CuCo (space group #221)
functional: DFT (PBEsol)
DOS within ~0.2 eV of E<sub>F</sub>: 0.862 states/eV per atom
average Fermi velocity: 3.312 10⁵ m/s
spin polarisation in the vicinity of the Fermi level: -66.10 %
largest on-site spin moment: 1.436 μ_B
ΔE (vs. C2/m phase): 135.9 meV atom⁻¹

yttrium monoxide (YO) (space group #216)
functional: optB88-vdW
DOS within ~0.2 eV of E<sub>F</sub>: 0.759 states/eV per atom
average Fermi velocity: 3.900 10⁵ m/s

TaTiSi<sub>4</sub> (space group #22), under biaxial strain of -4.5% in the (001) plane, other dimensions fixed
functional: DFT (PBE)
DOS within ~0.2 eV of E<sub>F</sub>: 0.281 states/eV per atom
strain energy per atom: 81.30 meV atom⁻¹
average in-plane normal stress (+ tensile, − compressive): -22.16 GPa

Li3Ag (space group Fm-3m), +1.6% biaxial strain in the (001) plane
functional: BLYP
DOS within ~0.2 eV of E<sub>F</sub>: 0.373 states/eV per atom
average Fermi velocity: 7.617 10⁵ m/s
strain energy per atom: 0.509 meV atom⁻¹
average in-plane normal stress (+ tensile, − compressive): 0.261 GPa

PtRu (space group #187), under 2 GPa
functional: DFT (PBEsol)
DOS within ~0.2 eV of E<sub>F</sub>: 1.342 states/eV per atom
average Fermi velocity: 3.686 10⁵ m/s

AlNi<sub>2</sub>Co (space group #160)
functional: DFT (PBE)
remark: doubtful
DOS within ~0.2 eV of E<sub>F</sub>: 1.210 states/eV per atom

Sr2TiNbO6 (space group P4/mmm)
functional: DFT (PBE)
DOS within ~0.2 eV of E<sub>F</sub>: 0.205 states/eV per atom

GeReSe<sub>4</sub> (space group #156), under 0.5 GPa
functional: r2SCAN+rVV10
DOS within ~0.2 eV of E<sub>F</sub>: 0.572 states/eV per atom
spin polarisation in the vicinity of the Fermi level: 58.13 %
largest on-site spin moment: 0.882 μ_B